Calculated properties

Within optB88-vdW, ZrPt3B (space group Pm-3m) (remark: doubtful: the cell is unstable against strain in DFT) is found to have an elastic constant C<sub>11</sub> of 292.2 GPa, an elastic constant C<sub>12</sub> of 155.6 GPa and an elastic constant C<sub>44</sub> of -44.36 GPa.
Within GAM, NaBe<sub>4</sub>As<sub>3</sub> (sodium beryllium arsenide) (space group P4/mmm, No. 123) (remark: doubtful: the cell is unstable against strain in DFT) is found to have an elastic constant C<sub>11</sub> of 143.8 GPa, an elastic constant C<sub>12</sub> of -6.61 GPa, an elastic constant C<sub>13</sub> of 15.29 GPa, an elastic constant C<sub>33</sub> of 68.81 GPa and an elastic constant C<sub>44</sub> of -5.10 GPa.
Within SevenNet-0 (machine-learned potential), the Nb-Au-Pd compound NbAuPd (space group Cmme, No. 67) is found to have an elastic constant C<sub>11</sub> of 155.2 GPa, an elastic constant C<sub>12</sub> of 165.3 GPa, an elastic constant C<sub>13</sub> of 170.3 GPa, an elastic constant C<sub>33</sub> of 182.4 GPa and an elastic constant C<sub>44</sub> of 47.70 GPa.
Sb2O2Se (space group I4/mmm) was studied in N12, where its elastic constant C<sub>11</sub> equals 171.6 GPa, its elastic constant C<sub>12</sub> equals 88.86 GPa, its elastic constant C<sub>13</sub> equals 43.61 GPa, its elastic constant C<sub>33</sub> equals 122.6 GPa and its elastic constant C<sub>44</sub> equals -35.28 GPa.
Within PET-OMat-S (machine-learned potential), In2Ga2NAs3 (space group P3m1) (remark: doubtful: the cell is unstable against strain in DFT) is found to have an elastic constant C<sub>11</sub> of -53.23 GPa, an elastic constant C<sub>12</sub> of 178.1 GPa, an elastic constant C<sub>13</sub> of 36.45 GPa, an elastic constant C<sub>33</sub> of 125.8 GPa and an elastic constant C<sub>44</sub> of 23.02 GPa.
Within hybrid DFT (HSE06), InSnAs (indium tin arsenide) (space group F-43m, No. 216) (remark: doubtful: the cell is unstable against strain in DFT) is found to have an elastic constant C<sub>11</sub> of 39.99 GPa, an elastic constant C<sub>12</sub> of 43.72 GPa and an elastic constant C<sub>44</sub> of -25.44 GPa.
Ag<sub>2</sub>TlBiCl<sub>6</sub> (silver thallium bismuth chloride) (space group R3, No. 146) was studied in MACE-MPA-0 (machine-learned potential), where its elastic constant C<sub>11</sub> equals 6.94 GPa, its elastic constant C<sub>12</sub> equals -0.23 GPa, its elastic constant C<sub>13</sub> equals 2.06 GPa, its elastic constant C<sub>33</sub> equals 14.50 GPa and its elastic constant C<sub>44</sub> equals -0.89 GPa.
the Sr-Mg-In compound SrMgIn<sub>2</sub> (space group Fm-3m, No. 225) was studied in SOGGA11, where its elastic constant C<sub>11</sub> equals 43.17 GPa, its elastic constant C<sub>12</sub> equals 20.98 GPa and its elastic constant C<sub>44</sub> equals -3.58 GPa.
Within DFT (PBEsol), the Zn-V-Ga compound ZnV<sub>2</sub>Ga<sub>4</sub> (space group I4/mmm, No. 139) (remark: doubtful: the cell is unstable against strain in DFT) is found to have an elastic constant C<sub>11</sub> of 86.97 GPa, an elastic constant C<sub>12</sub> of 157.4 GPa, an elastic constant C<sub>13</sub> of 72.78 GPa, an elastic constant C<sub>33</sub> of 220.2 GPa and an elastic constant C<sub>44</sub> of 63.28 GPa.
Within MACE-MPA-0+D3(BJ) (machine-learned potential), LiAgO (space group F-43m) (remark: doubtful: the cell is unstable against strain in DFT) is found to have an elastic constant C<sub>11</sub> of 136.6 GPa, an elastic constant C<sub>12</sub> of 55.57 GPa and an elastic constant C<sub>44</sub> of -82.48 GPa.
the Ni-Pd-Sn compound NiPdSn (space group I4/mmm, No. 139) was studied in MACE-MPA-0 (machine-learned potential) (remark: doubtful: the cell is unstable against strain in DFT), where its elastic constant C<sub>11</sub> equals 165.1 GPa, its elastic constant C<sub>12</sub> equals 99.63 GPa, its elastic constant C<sub>13</sub> equals 95.61 GPa, its elastic constant C<sub>33</sub> equals 202.6 GPa and its elastic constant C<sub>44</sub> equals -30.14 GPa.
Within N12, Sr<sub>3</sub>Sc<sub>2</sub>O<sub>5</sub>S (space group P4/mmm, No. 123) is found to have an elastic constant C<sub>11</sub> of 179.0 GPa, an elastic constant C<sub>12</sub> of 100.1 GPa, an elastic constant C<sub>13</sub> of 51.50 GPa, an elastic constant C<sub>33</sub> of 132.7 GPa and an elastic constant C<sub>44</sub> of -287.0 GPa.
the W-Ag-Ga compound WAgGa<sub>2</sub> (space group P4/mmm, No. 123) was studied in hybrid DFT (HSE06) (remark: doubtful: the cell is unstable against strain in DFT), where its elastic constant C<sub>11</sub> equals 224.8 GPa, its elastic constant C<sub>12</sub> equals 78.03 GPa, its elastic constant C<sub>13</sub> equals 117.2 GPa, its elastic constant C<sub>33</sub> equals 291.4 GPa and its elastic constant C<sub>44</sub> equals 54.28 GPa.
the La-Cu-Au compound LaCu<sub>2</sub>Au (space group P4/mmm, No. 123) was studied in PET-OMAD-S (machine-learned potential) (remark: doubtful: it relaxed to a cell whose proportions differ from the given one's by over 8%), where its elastic constant C<sub>11</sub> equals 107.1 GPa, its elastic constant C<sub>12</sub> equals 92.57 GPa, its elastic constant C<sub>13</sub> equals 52.54 GPa, its elastic constant C<sub>33</sub> equals 84.06 GPa and its elastic constant C<sub>44</sub> equals -12.03 GPa.
Ca<sub>2</sub>AlN<sub>4</sub> (calcium aluminum nitride) (space group I4/mmm, No. 139) was studied in SevenNet-0 (machine-learned potential), where its elastic constant C<sub>11</sub> equals 134.4 GPa, its elastic constant C<sub>12</sub> equals 52.25 GPa, its elastic constant C<sub>13</sub> equals 83.13 GPa, its elastic constant C<sub>33</sub> equals 189.2 GPa and its elastic constant C<sub>44</sub> equals -125.0 GPa.
Hf3RuGa2 (space group P4/mmm) was studied in DFT (PBEsol) (remark: doubtful: the cell is unstable against strain in DFT), where its elastic constant C<sub>11</sub> equals 121.5 GPa, its elastic constant C<sub>12</sub> equals 206.6 GPa, its elastic constant C<sub>13</sub> equals 115.9 GPa, its elastic constant C<sub>33</sub> equals 198.7 GPa and its elastic constant C<sub>44</sub> equals 56.00 GPa.